α-AlF3(01-12) at its fivefold site, reaction AlBr* + F* + HBr(g) → AlBr2* + HF(g) at a top Al atom (originally bonded to 5 F), 1.92 nm² cell by r2SCAN+rVV10 (remark: not checked against measurements; a state may be metastable) -> ligand-uptake reaction energy 0.57 eV
fluorinated α-Al2O3(0001), with 10.2 F per nm², reaction Al* + NH3(g) → Al(NH3)* at a top Al atom (originally bonded to 3 F and 3 O), in a rebuilt form of the surface, 1.37 nm² cell by r2SCAN+rVV10 (remark: not checked against measurements; a state may be metastable; the starting site has a lower form; the surface has many rebuilt forms, and lower ones may exist) -> ligand-uptake reaction energy -2.29 eV